Simulation summary

When the gas-phase protolysis ZrCl4 + HCOOH → Zr(HCOO)Cl3 + HCl is calculated with collision-limit rate theory on ωB97M-V//ωB97X-D3(BJ) (remark: this method missed its lab check on rates; no saddle was found, and the real rate may be far lower), the log₁₀ of an upper limit to the reaction efficiency per collision at 100 °C in the high-pressure limit is -0.3, the log₁₀ of an upper limit to the reaction efficiency per collision at 200 °C in the high-pressure limit is -0.4, the log₁₀ of an upper limit to the reaction efficiency per collision at 300 °C in the high-pressure limit is -0.4 and the log₁₀ of an upper limit to the reaction efficiency per collision at 400 °C in the high-pressure limit is -0.4.
When the ligand redistribution AlCl3(g) + AlI3(g) → AlCl2I(g) + AlClI2(g) is calculated with ωB97M-V//ωB97X-D3(BJ) (remark: not checked against measurements; no saddle was found, and the real rate may be far lower), the log₁₀ of an upper limit to the reaction efficiency per collision at 100 °C in the high-pressure limit is -0.1 and the log₁₀ of an upper limit to the reaction efficiency per collision at 200 °C in the high-pressure limit is -0.1.
When the gas-phase conversion of InCl3 to In(CH3O)Cl2 via protonolysis by CH3OH with release of HCl is calculated with collision-limit rate theory on ωB97M-V//ωB97X-D3(BJ) (remark: this method missed its lab check on rates; no saddle was found, and the real rate may be far lower), the log₁₀ of an upper limit to the reaction efficiency per collision at 100 °C in the high-pressure limit is -11.1, the log₁₀ of an upper limit to the reaction efficiency per collision at 200 °C in the high-pressure limit is -8.8, the log₁₀ of an upper limit to the reaction efficiency per collision at 300 °C in the high-pressure limit is -7.3 and the log₁₀ of an upper limit to the reaction efficiency per collision at 400 °C in the high-pressure limit is -6.2.
We ran collision-limit rate theory on ωB97M-V//ωB97X-D3(BJ) on the ligand redistribution CuI(g) + Al(CH3)3(g) → Cu(CH3)(g) + Al(CH3)2I(g) (remark: not checked against measurements; no saddle was found, and the real rate may be far lower; the pair may be trapped as a complex) and found that its log₁₀ of an upper limit to the reaction efficiency per collision at 100 °C in the high-pressure limit is -3.9, its log₁₀ of an upper limit to the reaction efficiency per collision at 200 °C in the high-pressure limit is -3.0, its log₁₀ of an upper limit to the reaction efficiency per collision at 300 °C in the high-pressure limit is -2.4 and its log₁₀ of an upper limit to the reaction efficiency per collision at 400 °C in the high-pressure limit is -2.0.
We ran collision-limit rate theory on ωB97M-V//ωB97X-D3(BJ) on the gas-phase conversion of CuCl to Cu(OOH) via protonolysis by H2O2 with release of HCl (remark: this method missed its lab check on rates; no saddle was found, and the real rate may be far lower) and found that its log₁₀ of an upper limit to the reaction efficiency per collision at 100 °C in the high-pressure limit is -16.0, its log₁₀ of an upper limit to the reaction efficiency per collision at 200 °C in the high-pressure limit is -12.5, its log₁₀ of an upper limit to the reaction efficiency per collision at 300 °C in the high-pressure limit is -10.2 and its log₁₀ of an upper limit to the reaction efficiency per collision at 400 °C in the high-pressure limit is -8.6.
We ran collision-limit rate theory on ωB97M-V//ωB97X-D3(BJ) on the ligand redistribution ScBr3(g) + Al(CH3)2Cl(g) → ScBr2Cl(g) + Al(CH3)2Br(g) (remark: not checked against measurements; no saddle was found, and the real rate may be far lower; the pair may be trapped as a complex) and found that its log₁₀ of an upper limit to the reaction efficiency per collision at 100 °C in the high-pressure limit is -0.2, its log₁₀ of an upper limit to the reaction efficiency per collision at 200 °C in the high-pressure limit is -0.1, its log₁₀ of an upper limit to the reaction efficiency per collision at 300 °C in the high-pressure limit is -0.1 and its log₁₀ of an upper limit to the reaction efficiency per collision at 400 °C in the high-pressure limit is -0.1.
When the gas-phase protolysis NbCl5 + HCOOH → Nb(HCOO)Cl4 + HCl is calculated with collision-limit rate theory on ωB97M-V//ωB97X-D3(BJ) (remark: this method missed its lab check on rates; no saddle was found, and the real rate may be far lower; a second search found a slower path, over a saddle), the log₁₀ of an upper limit to the reaction efficiency per collision at 300 °C in the high-pressure limit is -0.1 and the log₁₀ of an upper limit to the reaction efficiency per collision at 400 °C in the high-pressure limit is -0.1.
We ran collision-limit rate theory on ωB97M-V//ωB97X-D3(BJ) on the ligand redistribution TiBr4(g) + BH3(g) → TiHBr3(g) + BH2Br(g) (remark: not checked against measurements; no saddle was found, and the real rate may be far lower) and found that its log₁₀ of an upper limit to the reaction efficiency per collision at 100 °C in the high-pressure limit is -8.7, its log₁₀ of an upper limit to the reaction efficiency per collision at 200 °C in the high-pressure limit is -6.5, its log₁₀ of an upper limit to the reaction efficiency per collision at 300 °C in the high-pressure limit is -5.1 and its log₁₀ of an upper limit to the reaction efficiency per collision at 400 °C in the high-pressure limit is -4.0.
We ran collision-limit rate theory on ωB97M-V//ωB97X-D3(BJ) on the ligand redistribution YCl3(g) + Al(CH3)3(g) → Y(CH3)Cl2(g) + Al(CH3)2Cl(g) (remark: not checked against measurements; no saddle was found, and the real rate may be far lower; the pair may be trapped as a complex) and found that its log₁₀ of an upper limit to the reaction efficiency per collision at 100 °C in the high-pressure limit is -7.3, its log₁₀ of an upper limit to the reaction efficiency per collision at 200 °C in the high-pressure limit is -5.4, its log₁₀ of an upper limit to the reaction efficiency per collision at 300 °C in the high-pressure limit is -4.2 and its log₁₀ of an upper limit to the reaction efficiency per collision at 400 °C in the high-pressure limit is -3.3.
When the gas-phase conversion of MoOCl3 to MoO(CH3O)Cl2 via protonolysis by CH3OH with release of HCl is calculated with collision-limit rate theory on ωB97M-V//ωB97X-D3(BJ) (remark: this method missed its lab check on rates; no saddle was found, and the real rate may be far lower), the log₁₀ of an upper limit to the reaction efficiency per collision at 100 °C in the high-pressure limit is -0.6, the log₁₀ of an upper limit to the reaction efficiency per collision at 200 °C in the high-pressure limit is -0.8, the log₁₀ of an upper limit to the reaction efficiency per collision at 300 °C in the high-pressure limit is -0.9 and the log₁₀ of an upper limit to the reaction efficiency per collision at 400 °C in the high-pressure limit is -0.9.
When the gas-phase ligand exchange TaCl5 + AlI3 → TaCl4I + AlClI2 is calculated with collision-limit rate theory on ωB97M-V//ωB97X-D3(BJ) (remark: not checked against measurements; no saddle was found, and the real rate may be far lower), the log₁₀ of an upper limit to the reaction efficiency per collision at 100 °C in the high-pressure limit is -0.2, the log₁₀ of an upper limit to the reaction efficiency per collision at 200 °C in the high-pressure limit is -0.1, the log₁₀ of an upper limit to the reaction efficiency per collision at 300 °C in the high-pressure limit is -0.1 and the log₁₀ of an upper limit to the reaction efficiency per collision at 400 °C in the high-pressure limit is -0.1.
We ran collision-limit rate theory on ωB97M-V//ωB97X-D3(BJ) on the gas-phase protolysis Co(tmeda)Cl2 + CH3OH → Co(tmeda)(CH3O)Cl + HCl (tmeda: tetramethylethylenediamine) (remark: this method missed its lab check on rates; no saddle was found, and the real rate may be far lower) and found that its log₁₀ of an upper limit to the reaction efficiency per collision at 100 °C in the high-pressure limit is -13.9, its log₁₀ of an upper limit to the reaction efficiency per collision at 200 °C in the high-pressure limit is -11.1, its log₁₀ of an upper limit to the reaction efficiency per collision at 300 °C in the high-pressure limit is -9.3 and its log₁₀ of an upper limit to the reaction efficiency per collision at 400 °C in the high-pressure limit is -8.0.
When the gas-phase protolysis NiCl2 + N2H4 → Ni(NH2NH)Cl + HCl is calculated with collision-limit rate theory on ωB97M-V//ωB97X-D3(BJ) (remark: this method missed its lab check on rates; no saddle was found, and the real rate may be far lower; a ground state's spin is unsure; the pair may be trapped as a complex), the log₁₀ of an upper limit to the reaction efficiency per collision at 100 °C in the high-pressure limit is -6.5, the log₁₀ of an upper limit to the reaction efficiency per collision at 200 °C in the high-pressure limit is -5.0, the log₁₀ of an upper limit to the reaction efficiency per collision at 300 °C in the high-pressure limit is -4.0 and the log₁₀ of an upper limit to the reaction efficiency per collision at 400 °C in the high-pressure limit is -3.3.
When the gas-phase protolysis MoCl5 + HCOOH → Mo(HCOO)Cl4 + HCl is calculated with collision-limit rate theory on ωB97M-V//ωB97X-D3(BJ) (ωB97X-V for some structures) (remark: this method missed its lab check on rates; no saddle was found, and the real rate may be far lower), the log₁₀ of an upper limit to the reaction efficiency per collision at 100 °C in the high-pressure limit is -0.1, the log₁₀ of an upper limit to the reaction efficiency per collision at 200 °C in the high-pressure limit is -0.2, the log₁₀ of an upper limit to the reaction efficiency per collision at 300 °C in the high-pressure limit is -0.3 and the log₁₀ of an upper limit to the reaction efficiency per collision at 400 °C in the high-pressure limit is -0.4.
When vapor-phase SiCl2 insertion into a bond of AlCl3 producing Al(SiCl3)Cl2 is calculated with collision-limit rate theory on ωB97M-V//ωB97X-D3(BJ) (remark: this method missed its lab check on rates; no saddle was found, and the real rate may be far lower; may be far slower at low pressure), the log₁₀ of an upper limit to the reaction efficiency per collision at 400 °C in the high-pressure limit is -0.1.
When the ligand redistribution Nb(CH3)3Cl2(g) + Al(CH3)3(g) → Nb(CH3)4Cl(g) + Al(CH3)2Cl(g) is calculated with collision-limit rate theory on ωB97M-V//ωB97X-D3(BJ) (remark: not checked against measurements; no saddle was found, and the real rate may be far lower; a second search found a slower path, over a saddle), the log₁₀ of an upper limit to the reaction efficiency per collision at 100 °C in the high-pressure limit is -2.0, the log₁₀ of an upper limit to the reaction efficiency per collision at 200 °C in the high-pressure limit is -1.5, the log₁₀ of an upper limit to the reaction efficiency per collision at 300 °C in the high-pressure limit is -1.2 and the log₁₀ of an upper limit to the reaction efficiency per collision at 400 °C in the high-pressure limit is -1.0.